H-terminated Si(110) (one H per surface Si atom), recoil ejection of SiH from the surface, kick 25° from the outward normal at a random open azimuth to the group SiH as a whole, which has 3 Si-Si bonds to the surface and whose Si lies 1.22 Å below the highest atom, 1.25 nm² cell at 0 K; r2SCAN meta-GGA (remark: on a coarse k-mesh that may miss the band edges); calculated pre-recoil slab bandgap: 2.10 eV